{"formula": "dissociative electron capture by gaseous SiCl(NCO) to give Si(NCO)⁻ and atomic chlorine", "xc": "PBE0-D3(BJ)//ωB97X-D3(BJ)", "remark": "not checked against measurements", "Eth (thermochemical, 0 K) [eV]": 3.04}
{"formula": "clean copper (111) surface", "case": "ordered monolayer of the thiol C7H8S (R-SH → RS* + ½ H2, R = benzyl), 3.64 molecules/nm², 1 per cell", "xc": "optB88-vdW on rev-vdW-DF2 geometries", "remark": "not checked against measurements; noisy by about 0.05 eV", "substrate work function before coating [eV]": 5.08}
{"formula": "NF3 adsorbed on bare Mo(110)", "case": "coverage 0.89 per nm², reacted: split into N (on Mo) and 3 × F (on Mo), 3 F-N bonds opened", "xc": "rev-vdW-DF2", "remark": "the same calculation in r2SCAN+rVV10 missed its lab check; other products may be lower", "adsorption energy of the reacted state relative to the gas-phase molecule (negative if exothermic) [eV]": -11.91}
{"formula": "Li2Ta3N5", "sg": "C2/m", "case": "r2SCAN structure, axes b < c < a", "xc": "HSE06", "resistivity × mean free path (constant MFP, based on direction-averaged conductivity) [×10⁻¹⁶ Ω m²]": 23.0}
{"formula": "extra Li atom in organosilicate glass (SiCOH) whose bridges are one-quarter CH₂", "case": "charge +1, Fermi level at the gap centre, ⟨lowest-energy site⟩ averaged over the simulation cells", "xc": "r2SCAN+rVV10 on r2SCAN geometries", "remark": "not checked against measurements; the glass is a bond-switching model", "E_sol (ref. bulk Li) [eV]": -1.19, "E_sol (ref. free Li atom) [eV]": -2.81}
{"formula": "non-crystalline In-Zn oxide of metal composition In:Zn = 1:3", "case": "O atom (bonded to 1 In and 4 Zn; 2.58 Å from the defect) at an O vacancy holding one H (charge -1; as H on metal; the missing O was bonded to 2 In and 2 Zn; nearest metals Zn at 1.8 Å, In at 2.0 Å, In at 2.3 Å, Zn at 2.4 Å and Zn at 3.3 Å)", "xc": "LAK on r2SCAN geometries", "remark": "such values missed their lab check; a learned potential made the glass; it may ionize in a larger cell; metals trap two of the electrons, and in HSE06 such forms are almost never as stable as charge +1", "¹⁷O NMR quadrupolar coupling parameter C_Q [MHz]": -1.82}
{"formula": "gaseous Cu(O2CH)", "case": "name: (formato)copper", "xc": "B2GP-PLYP-D3(BJ)//ωB97X-D3(BJ)", "remark": "not checked against measurements", "vertical electron affinity [eV]": 0.89, "adiabatic electron affinity EA_ad (anion undergoes rearrangement) [eV]": 1.22, "vertical detachment energy of the rearranged anion [eV]": 1.61}
{"formula": "amorphous In-Ga-Zn oxide (In:Ga:Zn = 1:1:2)", "case": "O atom (bonded to 1 In, 1 Ga and 1 Zn at 1.96 to 2.14 Å), defect-free, quenched sample 3", "xc": "r2SCAN with semicore states", "remark": "such values missed their lab check; a learned potential made the glass", "¹⁷O NMR quadrupolar coupling parameter C_Q [MHz]": 4.50}
{"formula": "an isolated pair of neutral Al and Br atoms", "case": "lowest electronic state found", "xc": "scalar-relativistic r2SCAN", "HOMO level at 1.8 Å separation [eV]": -5.23, "HOMO level at 2 Å separation [eV]": -5.60}
{"formula": "a single Ir adatom at an A step (with a square microfacet), with W in every second site of its edge, of Ir(111)", "xc": "transition-state theory on PBEsol with r2SCAN+rVV10's prefactor", "remark": "the same calculation in r2SCAN+rVV10 missed its lab check on barriers; the added element's arrangement is assumed", "interlayer mass-transport rate per path, hopping mechanism, downward, at 25 °C [s⁻¹]": 68000, "interlayer mass-transport rate per path, hopping mechanism, downward, at 100 °C [s⁻¹]": 2.2e+06, "interlayer mass-transport rate per path, hopping mechanism, downward, at 250 °C [s⁻¹]": 1.2e+08, "interlayer mass-transport rate per path, hopping mechanism, downward, at 400 °C [s⁻¹]": 1e+09}
{"formula": "ZB GaAs", "case": "interstitial tungsten (Wᵢ), neutral point defects, number density 1·10²⁰ cm⁻³", "xc": "r2SCAN + T-matrix and Boltzmann transport", "remark": "this method missed its lab check", "phonon thermal conductivity at 300 K with mean free paths limited to 20 nm by boundary scattering [W/m-K]": 4.61, "phonon thermal conductivity at 300 K with mean free paths limited to 100 nm by boundary scattering [W/m-K]": 7.75, "phonon thermal conductivity at 300 K with mean free paths limited to 1000 nm by boundary scattering [W/m-K]": 11.9}
{"formula": "amorphous WO3 with 4.1 OH per nm² (a model of tungsten's native oxide)", "case": "reaction Hf(OtBu)4 → Hf(OtBu)3* + OtBu* (Hf(OtBu)4 = tetrakis(tert-butoxo)hafnium), 1.46 nm² cell, gas at 10 Pa", "xc": "transition-state theory on optB88-vdW//r2SCAN+rVV10", "remark": "r2SCAN+rVV10 missed its lab check on sticking probabilities; a higher saddle may lie on the way; one patch of a glass that a learned potential made; the product can fall back, so it assumes a further step that takes 1 s; with estimated vibrations", "log10 of the site-normalised net rate (s⁻¹) at 150 °C, parallel reactions not considered": 0.7, "log10 of the site-normalised net rate (s⁻¹) at 250 °C, parallel reactions not considered": -0.5, "log10 of the site-normalised net rate (s⁻¹) at 350 °C, parallel reactions not considered": -3.4, "log10 of the site-normalised net rate (s⁻¹) at 450 °C, parallel reactions not considered": -5.5}
{"formula": "N in place of one Al atom in the top plane of the Al/Ir-terminated IrAl(110) surface", "case": "N relaxes off the site", "xc": "rev-vdW-DF2", "remark": "this method missed its lab check on pure metals; metastable, as the impurity lies lower away from the site", "ΔE_sub (N from NH₃(g) − 3/2 H₂(g), Al to Al(s)) [eV]": 4.52, "energy change on moving the impurity to this site from an equivalent site 4.4 Å below the surface [eV]": -1.44}
{"formula": "amorphous InGaZnO₄", "case": "O atom (bonded to 2 In and 2 Ga at 1.93 to 2.44 Å), no defects, quench #6", "xc": "LAK on r2SCAN geometries", "remark": "such values missed their lab check; a learned potential made the glass", "¹⁷O NMR quadrupolar coupling parameter C_Q [MHz]": 3.44}
{"formula": "thermally driven ALD of Al₃Ta on (110)-oriented, Al-terminated Al₃Ta with the pulse sequence TaF₅ → AlH₃(N(CH₃)₃)", "case": "doses: 10 Pa for 2 s then 100 Pa for 10 s, with 5 s purges", "xc": "a mean-field microkinetic model on optB88-vdW//rev-vdW-DF2 (worse than guessing on published processes)", "remark": "this model missed its lab check; some by-products' volatility is assumed; the cycles deposit an excess of the co-reactant's metal, off the film's composition; the amount may depend on the film's assumed reach; the co-reactant alone keeps depositing its own metal", "net Al growth per cycle at 400 °C [atoms/nm²]": 300000, "net Ta growth per cycle at 400 °C [atoms/nm²]": 10}
{"formula": "the aqueous cleavage of the Si-C bond of SiF3-CH3 (a cluster model of a low-k organosilicate) by OH⁻", "case": "6 further explicit waters, etchant at 1 mol/L, associative path", "xc": "PBE0-D3(BJ)/SMD//B3LYP-D4", "remark": "this method missed its lab check", "free energy of the pre-reaction complex with respect to the isolated reactants at 25 °C [kJ mol⁻¹]": 28.0, "ΔG‡(TS1) vs. separated reactants (Si–O formation + H transfer, 25 °C) [kJ mol⁻¹]": 39.5, "Gibbs free energy of the intermediate (adduct) relative to the separated reactants at 25 °C [kJ mol⁻¹]": -38.7, "Gibbs energy of the second transition state relative to the separated reactants (Si-O forms, Si-C breaks and H transfer, 25 °C) [kJ/mol]": 96.3, "Gibbs free energy of the product complex relative to the separated reactants at 25 °C [kJ mol⁻¹]": -133.2}
{"formula": "bare (111)-oriented Cu₂O surface", "case": "ordered monolayer of the carboxylic acid C13H10O2 (R-COOH → RCOO* + H*, R = biphenyl-4-yl, H* on a surface anion), 3.23 molecules/nm², 1 per cell", "xc": "r2SCAN+rVV10 on rev-vdW-DF2 geometries", "remark": "this kind of calculation missed its lab check; such changes were mostly too negative; a non-stoichiometric surface may be more stable; protons moved, so the layer isn't quite the equation's product; includes a rearrangement of the surface", "coating-induced work function change Δφ from the vacuum level shift under flat-band conditions [eV]": -1.61}
{"formula": "the reaction (CH3)2NNH2* → CH3N(CH2)NH2* + H* on W(110)", "xc": "harmonic transition-state theory on RPBE//rev-vdW-DF2", "log10 of the forward rate coefficient in s⁻¹ at 200 °C": 7.5, "log10 of the forward rate coefficient in s⁻¹ at 300 °C": 8.4, "log10 of the forward rate coefficient in s⁻¹ at 400 °C": 9.0, "log10 of the site-normalized backward rate constant in s⁻¹ at unit coverages, 300 °C": 1.6, "log10 of the reactive uptake coefficient per gas-surface collision at T = 300 °C": -3.9}
{"formula": "titanium-doped ZrO₂ in the polar Pca2_1 phase, Ti on 6.25% of cation sites", "case": "(001) film, -3% biaxial strain, one Zr₃₀Ti₂O₆₄ SQS", "xc": "r2SCAN+rVV10", "mean Born dynamical charge of Ti [e]": 5.25, "mean Born dynamical charge of Zr [e]": 5.40, "mean Born dynamical charge of O [e]": -2.70}
{"formula": "ferroelectric LiNbO₃", "sg": "R3c, No. 161", "case": "chromium incorporated on the lithium sublattice (Cr_Li)", "xc": "r2SCAN", "remark": "this charge state isn't settled", "Bader charge of the Cr atom in charge state +1 [e]": 1.80}
{"formula": "non-crystalline In-Ga oxide of metal composition In:Ga = 3:1", "case": "O atom (neighbours Ga at 1.83 Å (which has 4 O), In at 2.12 Å (5 O), In at 2.14 Å (6 O); 3.62 Å from the defect) at an O vacancy (charge 0; the missing O was bonded to 2 In and 1 Ga; nearest metals Ga at 1.6 Å, In at 2.0 Å, In at 2.6 Å, In at 2.9 Å and In at 3.7 Å)", "xc": "LAK on r2SCAN geometries", "remark": "such values missed their lab check; a learned potential made the glass", "¹⁷O NMR quadrupolar coupling parameter C_Q [MHz]": 5.20, "quadrupole asymmetry parameter η": 0.37}
{"formula": "ordered Ge₀.₂₅Si₀.₇₅", "sg": "P4̄m2, No. 115", "case": "iodine incorporated on the germanium sublattice (I_Ge), ordered alloy", "xc": "DD-RSH-CAM", "remark": "a charge may not be stable; this method missed its lab check", "maximum stable charge state, q_max [e]": 2}
{"formula": "2H-MoS₂", "case": "interstitial fluorine (Fᵢ)", "xc": "DD-RSH-CAM", "remark": "a lower state may be missing; this method missed its lab check", "maximum stable charge state, q_max [e]": 1, "lowest charge state that is stable [e]": -1}
{"formula": "a-Al₂O₃ slab with 7.2 surface OH per nm²", "case": "bis(cyclopentadienyl)dihydridomolybdenum adsorbed on a full inhibitor layer of acetic acid (bound by AcOH + OH* → C2H3O2* + H2O; 5.4 per nm²), 1.11 nm² periodic slab model", "xc": "r2SCAN+rVV10", "remark": "not checked against measurements; one patch of a glass that a learned potential made; the reference layer relaxed to a lower form; the slab has a lower form", "energy change on adsorption of the intact molecule (negative if bound) [eV]": -0.64}